Computed values

- Ta4Al2CN (P-3m1), neutral O(i) center, 32-site supercell: HISS+SOC DOS within ~0.4 eV of E_F 0.236 states/eV per atom